Computed values

Compound  Case  Method  O–H bond length for the most positively charged H [Å]  ZPE [kJ/mol]  Number of atoms coordinated to V
[VO(SO4)(H2O)4] species in an aqueous medium  distorted octahedral, doublet, ligand bound by 1 sulfuryl O; ligand, in any protonation state: sulfate  B3LYP-D4/C-PCM with no outer waters  0.972  319.1  6